Computed values

Crystal & Space group & Case & Theory & Result \\
\hline
vanadium metal (V) & Im-3m & biaxial ε_∥ = -1%, (001) plane & PBEsol & basal-plane ρλ 3.340 10⁻¹⁶ Ω m²; ρ_0 × λ (∥ c) 3.386 10⁻¹⁶ Ω m²; E_strained − E_unstrained 1.852 meV atom⁻¹; mean biaxial stress (tension positive) -2.660 GPa \\
TaNbSi & P3m1 & - & PW91 & basal-plane ρλ 11.65 10⁻¹⁶ Ω m²; ρ_0 × λ (∥ c) 17.15 10⁻¹⁶ Ω m² \\
hcp Zn & P63/mmc & - & PW91 & basal-plane ρλ 10.08 10⁻¹⁶ Ω m²; ρ_0 × λ (∥ c) 7.933 10⁻¹⁶ Ω m² \\
AlCu & R-3m & - & LDA & basal-plane ρλ 6.488 10⁻¹⁶ Ω m²; ρ_0 × λ (∥ c) 9.917 10⁻¹⁶ Ω m² \\
MoRu3 & P-6m2 & - & r2SCAN & basal-plane ρλ 5.245 10⁻¹⁶ Ω m²; ρ_0 × λ (∥ c) 6.532 10⁻¹⁶ Ω m² \\
fcc titanium & - & biaxial ε_∥ = +0.8%, (111) plane & LDA & basal-plane ρλ 5.155 10⁻¹⁶ Ω m²; ρ_0 × λ (∥ c) 5.427 10⁻¹⁶ Ω m² \\
WNbC2 & P-6m2 & constrained to the TaNbC2 lattice & PBEsol & basal-plane ρλ 8.441 10⁻¹⁶ Ω m²; ρ_0 × λ (∥ c) 34.14 10⁻¹⁶ Ω m² \\
TaNbC2 & P-6m2 & - & PBEsol & basal-plane ρλ 11.03 10⁻¹⁶ Ω m²; ρ_0 × λ (∥ c) 5.779 10⁻¹⁶ Ω m² \\